DFT results

Compound  Symmetry  Theory  Largest on-site spin moment [μ_B]
orthorhombic SrNi2ZnF8  Cmmm  r2SCAN meta-GGA  1.760